DFT results

According to r²SCAN+rVV10, CdSr2As2 (No. 36) (T = 600 K) has a frequency below which phonons contribute 50% of κL of 36 1/cm and a frequency below which phonons contribute 90% of κL of 110 1/cm. At the DFT-r2SCAN level, Ba2MgC6O6N6 (R-3) (at 600 K) shows a frequency below which phonons contribute 50% of κL of 66 1/cm and a frequency below which phonons contribute 90% of κL of 171 1/cm. According to DFT-r2SCAN, Sm4N2S3 (No. 12) (T = 300 K) has a frequency below which phonons contribute 50% of κL of 56 1/cm and a frequency below which phonons contribute 90% of κL of 117 1/cm. According to DFT-r2SCAN, Al2Ga2Sb2O9 (No. 55) (T = 300 K) has a frequency below which phonons contribute 50% of κL of 48 1/cm and a frequency below which phonons contribute 90% of κL of 354 1/cm.